At the PET-OMat-S+D3(BJ) (machine-learned potential) level, Al4SbAs3 (P-43m) shows a bulk modulus K of 67 GPa.
According to PBE, Hg2SeS (P-4m2) has a bulk modulus K of 47 GPa.
According to SevenNet-l3i5 (machine-learned potential), TaVN2 (P-6) has a bulk modulus K of 295 GPa.
According to PET-OMat-S (machine-learned potential), La4MnFeCo2Si4 (I-42m) has a bulk modulus K of 27 GPa.
At the PET-OMat-S (machine-learned potential) level, Ta3Nb3P4N2 (P1) shows a bulk modulus K of 218 GPa.
At the PBEsol level, Cd6Te5S (P31m) shows a bulk modulus K of 44 GPa.
According to LDA, NaScSTe (R3m) has a bulk modulus K of 48 GPa.
At the PET-MAD-S 1.6 (machine-learned potential) level, GaBP2 (Pmc2_1) shows a bulk modulus K of 115 GPa.